DFT results

formula	symmetry	method	result
YNb2Ru3	P4/mmm	r2SCAN meta-GGA	ρλ along the c-axis 10.81 10⁻¹⁶ Ω m²
trigonal Ca₃Se₂Te	P-3m1	SOGGA	C13 32.77 GPa; C33 79.28 GPa; C44 39.70 GPa; Poisson's ratio (Hill) 0.233; speed of sound (longitudinal, polycrystalline) 4.651 km/s; shear sound speed (polycrystalline) 2.743 km/s